{"formula": "B_Si substitutional defect at the (011) twin boundary of MnP-type NiSi", "case": "areal solute density 3.01 atoms/nm²", "xc": "r2SCAN", "closest B-Ni approach [Å]": 2.06, "closest B-Si approach [Å]": 2.41, "Bader charge qB of the B impurity [e]": -0.19, "additional expansion perpendicular to the boundary plane vs. the clean boundary [Å]": -0.19}